monoclinic Sr₂(CN₂)Br₂ in C2/m, no. 12 / r2SCAN / electrons per atom (filled shells, C 2p): 1.9 / band centre from the valence band top (filled shells, C 2p): -4.26 eV / electrons per atom (filled shells, N 2p): 4.1 / band centre from the valence band top (filled shells, N 2p): -2.45 eV / electrons per atom (filled shells, Br 4p): 5.8 / band centre from the valence band top (filled shells, Br 4p): -1.87 eV
HfRh4Ga3 in P4/mmm / r2SCAN / permittivity at 633 nm (ε1): 9.3 / permittivity at 633 nm (ε2): 16
monoclinic CaV₄O₈ in C2/m, no. 12 / r²SCAN+U / log moment slope with log volume: 0.20 / hydrostatic bulk modulus: 82.5 GPa
orthorhombic Ba₅AlIr₂O₁₁ in Pnma, no. 62 / r2SCAN / electron mass (along b): 30 m_e
orthorhombic IrPdZnIn in Pmmm, no. 47 / r2SCAN / interband ε2 (3 eV): 11 / interband ε2 (5 eV): 6.5
monoclinic AuGaTe in P2₁/c, no. 14 / r²SCAN+rVV10 / electron density of states mass: 0.47 m_e / effective density of conduction states at 300 K: 8.2e+18 per cm³ / distance to the next conduction band: 0.24 eV / hole mass: 0.25 m_e / hole density of states mass: 0.64 m_e / effective density of valence states at 300 K: 1.3e+19 per cm³
monoclinic CsIn₂Br₄ in C2, no. 5 / r²SCAN+rVV10 / volume: 37 Å³ per atom
orthorhombic La₂CeAu₂Zn₂Si₄ in Immm, no. 71 / r2SCAN / volume: 21 Å³ per atom
tetragonal La₂MgPt₄Zn₃ in P4̄m2, no. 115 / r2SCAN / interband ε2 (0.5 eV): 70 / interband ε2 (0.75 eV): 65 / interband ε2 (1 eV): 35 / interband ε2 (1.25 eV): 26 / interband ε2 (1.5 eV): 20 / interband ε2 (2 eV): 14
triclinic NaLiAs₂S₄ in P1, no. 1 / r2SCAN / elastic constant (C24): 0.7 GPa / elastic constant (C25): -0.2 GPa / elastic constant (C26): 0.4 GPa / elastic constant (C34): -0.6 GPa / elastic constant (C35): 0.4 GPa / elastic constant (C36): 0.1 GPa
Ba3Ga2Si3 in Cmcm / r2SCAN / volume: 28 Å³ per atom
monoclinic InVF₃ in C2/m, no. 12 / r²SCAN+U+rVV10 / gap slope with pressure: -43.5 meV/GPa / theoretical gap slope with log volume: 0.69 eV / theoretical least direct gap slope with log volume: 0.55 eV / log moment slope with log volume: 0.08 / hydrostatic bulk modulus: 15.9 GPa